Computed values

1. gaseous InMe2(NH2), name: amidodimethylindium: binary-encounter-Bethe (BEB) theory on G0W0 levels//ωB97X-D3(BJ) (remark: not checked against measurements) total electron-impact ionization cross section at 70 eV 14.2 Å², total electron-impact ionization cross section at 100 eV 13.8 Å², total electron-impact ionization cross section at 200 eV 11.1 Å², total electron-impact ionization cross section at 500 eV 6.68 Å², total electron-impact ionization cross section at 1000 eV 4.10 Å²
2. gaseous PH2(SH), name: (sulfanyl)phosphine: binary-encounter-Bethe (BEB) theory on G0W0 levels//ωB97X-D3(BJ) (remark: not checked against measurements) total electron-impact ionization cross section at 70 eV 8.89 Å², total electron-impact ionization cross section at 100 eV 8.23 Å², total electron-impact ionization cross section at 200 eV 6.07 Å², total electron-impact ionization cross section at 500 eV 3.36 Å², total electron-impact ionization cross section at 1000 eV 1.98 Å²
3. gaseous AlCl(OH), name: chloro(hydroxo)aluminium: binary-encounter-Bethe (BEB) theory on G0W0 levels//ωB97X-D3(BJ) (remark: not checked against measurements) total electron-impact ionization cross section at 70 eV 8.42 Å², total electron-impact ionization cross section at 100 eV 8.08 Å², total electron-impact ionization cross section at 200 eV 6.29 Å², total electron-impact ionization cross section at 500 eV 3.64 Å², total electron-impact ionization cross section at 1000 eV 2.19 Å²
4. gaseous Ni(NH2)2, name: diamidonickel: binary-encounter-Bethe (BEB) theory on G0W0 levels//ωB97X-D3(BJ) (remark: not checked against measurements) total electron-impact ionization cross section at 70 eV 9.65 Å², total electron-impact ionization cross section at 100 eV 9.73 Å², total electron-impact ionization cross section at 200 eV 8.41 Å², total electron-impact ionization cross section at 500 eV 5.44 Å², total electron-impact ionization cross section at 1000 eV 3.47 Å²